PET-OMat-S (machine-learned potential) run on NiCu₅Ag₂Ru₄ (space group #8) finished: shear modulus (VRH average) = 30.05 GPa, Young's modulus (Voigt–Reuss–Hill average) = 85.09 GPa, highest Γ-point phonon frequency of the simulation cell = 298.2 cm^-1, energy of mixing ΔE_mix (reference states: Ru₂AgCu₃ and Ru₂AgNi₃, both in space group Amm2) = 4.652 meV atom⁻¹, Poisson's ratio (Voigt–Reuss–Hill average) = 0.416, longitudinal sound speed in the polycrystalline material = 4.545 km s⁻¹
GGA-PBEsol run on InSbTe2 (space group R-3m) finished: shear modulus (VRH average) = 22.74 GPa, Young's modulus (Voigt–Reuss–Hill average) = 57.31 GPa, C11 = 73.38 GPa, C12 = 22.21 GPa, C13 = 30.91 GPa
MACE-MPA-0 (machine-learned potential) run on chalcopyrite CuBSe2 (space group I-42d) finished: shear modulus (VRH average) = 36.38 GPa, Young's modulus (Voigt–Reuss–Hill average) = 96.03 GPa, C11 = 129.4 GPa, C12 = 71.65 GPa, C13 = 71.74 GPa, C33 = 112.4 GPa
DFT-LDA run on NaBa2O6I (space group Fm-3m) finished: shear modulus (VRH average) = 57.19 GPa, Young's modulus (Voigt–Reuss–Hill average) = 143.8 GPa, C11 = 181.8 GPa, C12 = 56.90 GPa, C44 = 53.93 GPa, Poisson's ratio (Voigt–Reuss–Hill average) = 0.257
r²SCAN run on Bi₃ScS₆ (space group #148) finished: shear modulus (VRH average) = 16.57 GPa, Young's modulus (Voigt–Reuss–Hill average) = 44.67 GPa, C11 = 68.89 GPa, C12 = 27.53 GPa
r²SCAN run on MgZn2HgSe2Te2 (space group Pm) finished: shear modulus (VRH average) = 19.20 GPa, Young's modulus (Voigt–Reuss–Hill average) = 50.88 GPa, highest Γ-point phonon frequency of the simulation cell = 281.9 cm^-1, energy of mixing ΔE_mix (reference states: Zn₃HgSe₂Te₂ and Mg₃HgSe₂Te₂, both in space group Amm2) = 10.31 meV atom⁻¹, Poisson's ratio (Voigt–Reuss–Hill average) = 0.325, longitudinal sound speed in the polycrystalline material = 3.619 km s⁻¹
MACE-MPA-0 (machine-learned potential) run on RuNiCaGe₂ (space group #119) finished: shear modulus (VRH average) = 42.31 GPa, Young's modulus (Voigt–Reuss–Hill average) = 109.7 GPa, C11 = 141.3 GPa, C12 = 50.93 GPa, C13 = 73.58 GPa, C33 = 133.1 GPa
PET-OMat-S (machine-learned potential) run on Hg₂Zn₂Cd₂S₅Te (space group #1) finished: shear modulus (VRH average) = 19.76 GPa, Young's modulus (Voigt–Reuss–Hill average) = 52.59 GPa, highest Γ-point phonon frequency of the simulation cell = 288.5 cm^-1, energy of mixing ΔE_mix (reference states: Cd₂Zn₄S₅Te and Cd₂Hg₄S₅Te, both in space group P3) = 4.295 meV atom⁻¹, Poisson's ratio (Voigt–Reuss–Hill average) = 0.331, longitudinal sound speed in the polycrystalline material = 3.728 km s⁻¹
MACE-MPA-0 (machine-learned potential) run on GaZn₂Sc (space group #123) finished: shear modulus (VRH average) = 51.14 GPa, Young's modulus (Voigt–Reuss–Hill average) = 128.5 GPa, C11 = 145.4 GPa, C12 = 73.06 GPa, C13 = 56.44 GPa, C33 = 130.7 GPa
SG4 run on TcRb₂CsO₄ (space group #121) finished: shear modulus (VRH average) = 9.80 GPa, Young's modulus (Voigt–Reuss–Hill average) = 26.26 GPa, C11 = 65.32 GPa, C12 = 21.38 GPa, C13 = 19.65 GPa, C33 = 24.76 GPa
PET-OMat-S (machine-learned potential) run on AuAgTe (space group #12) (remark: doubtful: it relaxed to a cell whose proportions differ from the given one's by over 8%) finished: shear modulus (VRH average) = 8.36 GPa, Young's modulus (Voigt–Reuss–Hill average) = 22.07 GPa, Poisson's ratio (Voigt–Reuss–Hill average) = 0.320, longitudinal sound speed in the polycrystalline material = 1.849 km s⁻¹, speed of sound (shear waves, polycrystal) = 0.950 km s⁻¹, θ_D^el = 107.1 K
GGA-PBEsol run on ordered ZnS₀.₄Se₀.₂Te₀.₄ (space group #8) finished: shear modulus (VRH average) = 28.57 GPa, Young's modulus (Voigt–Reuss–Hill average) = 74.30 GPa, Poisson's ratio (Voigt–Reuss–Hill average) = 0.300, longitudinal sound speed in the polycrystalline material = 4.377 km s⁻¹, speed of sound (shear waves, polycrystal) = 2.338 km s⁻¹